First-principles data

Task: estimate the hybrid DFT (HSE06) result for EuOBr (No. 129) (remark: doubtful).
Answer: calculated E_gap 2.37 eV